DFT results

| compound | symmetry | system | functional | atomic volume [Å3/atom] |
|---|---|---|---|---|
| Li<sub>2</sub>HgSiSe<sub>4</sub> | Aem2, orthorhombic | - | PET-OMAD-S (machine-learned potential) | 23.9 |
| LiFeBr<sub>2</sub>I<sub>2</sub> | C2, monoclinic | biaxially strained by -0.75% in the (001) plane | SevenNet-0 (machine-learned potential) | 37.0 |
| Pd5In | C2/m | - | DFT (r2SCAN) | 15.6 |
| MnOBr | Pmmn, orthorhombic | - | BEEF-vdW | 19.5 |
| Ag-Zr-Pd compound AgZrPd<sub>2</sub> | P6<sub>3</sub>/mmc, hexagonal | - | EAM (force field) | 18.4 |
| ordered Ba<sub>0.5</sub>Ca<sub>0.5</sub>TiO<sub>3</sub> | Pmm2, orthorhombic | - | DFT (r2SCAN) | 12.3 |
| Y-Fe-Al compound YFe<sub>2</sub>Al<sub>2</sub> | I4/mmm, tetragonal | - | MACE-MPA-0 (machine-learned potential) | 16.6 |
| Fe-Ga compound Fe<sub>5</sub>Ga | P-3m1, trigonal | - | PET-OMat-S (machine-learned potential) | 11.8 |
| hafnium titanium chromium nitride HfTi<sub>2</sub>Cr<sub>2</sub>N<sub>5</sub> | R3m, rhombohedral | R3m chemical order, 20% hetero-pairs | DFT (r2SCAN) | 9.7 |
| cobalt germanide Co<sub>2</sub>Ge | P-62m, hexagonal | - | r2SCAN+rVV10 | 11.5 |
| In7GaSe4S4 | P3m1 | -1.5% uniaxial strain along [0001] | rev-vdW-DF2 | 27.4 |
| Hf-Ni compound Hf<sub>9</sub>Ni<sub>11</sub> | I4/m, tetragonal | - | hybrid DFT (HSE06) | 15.5 |